We ran RPBE on an individual Si atom on the (110) surface of Ir (remark: not checked against measurements) and found that its adsorption energy from the free atom (negative if bound) is -6.091 eV.

When gaseous GaHEt2 (name: diethylhydridogallium) is calculated with binary-encounter-Bethe (BEB) theory on G0W0 levels//ωB97X-D3(BJ) (remark: not checked against measurements), the total electron-impact ionization cross section at 70 eV is 16.0 Å², the total electron-impact ionization cross section at 100 eV is 15.5 Å², the total electron-impact ionization cross section at 200 eV is 12.3 Å², the total electron-impact ionization cross section at 500 eV is 7.42 Å² and the total electron-impact ionization cross section at 1000 eV is 4.59 Å².